wurtzite AlN with La on 16.7% of the cation sites ((0001) film at 0% biaxial strain, one quasi-random Al40La8N48 cell, lowest unconstrained path found for polarization reversal in 48 formula units) was studied in LDA (remark: not checked against measurements), where its energy barrier for polarization reversal equals 46.6 meV per formula unit.
Within LAK + Boltzmann transport with a constant relaxation time, Re$_{3}$B [Cmcm] (r2SCAN cell and atomic positions, with b > c > a) (remark: the same calculation in r2SCAN missed its lab check on Hall coefficients for a constant mean free path; so anisotropic that a polycrystal's value can lie far from the mean) is found to have an ordinary low-field Hall coefficient R$_{H}$ for B ∥ a at 295 K (negative for electrons) of -1.86 ×10⁻¹⁰ m³/C, an ordinary low-field Hall coefficient R$_{H}$ for B ∥ b at 295 K (negative for electrons) of -0.717 ×10⁻¹⁰ m³/C, a low-field ordinary R$_{H}$ (295 K, H ∥ c) of -0.824 ×10⁻¹⁰ m³/C and a 295 K ordinary Hall coeff. (low field, avg. over directions, − for electrons, + for holes) of -1.13 ×10⁻¹⁰ m³/C.
the W_3 cluster on H-terminated Si$_{0.5}$Ge$_{0.5}$(100)-(2×1) (one H per dimer atom) (most stable structure found, including reactions with the surface) was studied in rev-vdW-DF2 (remark: the same calculation in r2SCAN+rVV10 missed its lab check; an atom lies within the surface; it reacts with the surface, and a lower structure may well be missing), where its average adatom–adatom binding energy per atom of the cluster, isolated-adatom reference (positive = attractive) equals 1.40 eV, its formation energy per atom relative to the bulk metal equals 2.36 eV and its average binding energy per atom of the supported cluster, free-atom reference (positive = bound) equals 6.37 eV.
Within PBE0-D3(BJ)//ωB97X-D3(BJ), the gas-phase ion-pair formation e⁻ + VCl2 → VCl⁺ + Cl⁻ + e⁻ (remark: not checked against measurements) is found to have a thermochemical reaction threshold ΔE(0 K) of 8.68 eV.
the aqueous cleavage of the Si-N bond of SiF3-N(SiH3)2 (a cluster model of silicon nitride) by HF with acetic acid (3 further explicit waters, etchant at 1 mol/L, its parts already together, associative path) was studied in PBE0-D3(BJ)/SMD//B3LYP-D4 (remark: this method missed its lab check; in ωB97M-V/SMD it lies below a neighboring minimum, so is no barrier from that side), where its ΔG$_{TS4}$ relative to the sum of the isolated reactants (H transfer, T = 25 °C) equals -17.2 kJ/mol.
Within RPBE//rev-vdW-DF2, the reaction Ni(tmeda)Cl2* → Ni(CH3N(CH2)CH2CH2N(CH3)CH3)Cl2* + H* on Ni/Si-terminated NiSi(111) (tmeda: tetramethylethylenediamine) (remark: may be bound too weakly, as this method favours another spin; it probably has a faster way to split) is found to have an activation energy from the adsorbed reactant of 1.93 eV and a transition-state energy referenced to the vapor-phase reactant of 1.44 eV.
a 3-atom Ti cluster on bare GaN(10-10) was studied in r²SCAN+rVV10 (remark: this method missed its lab check; reactions weren't searched for, so a lower one may exist), where its energy difference E(surface bonds broken) − E(lowest intact form) equals -0.80 eV.
wurtzite AlN with Ca on 16.7% of the cation sites and Si on 16.7% of the cation sites ((0001) film at -3% biaxial strain, one quasi-random Al32Ca8Si8N48 cell) was studied in r²SCAN (remark: not checked against measurements), where its stiffened longitudinal acoustic velocity along c equals 9.94 km/s.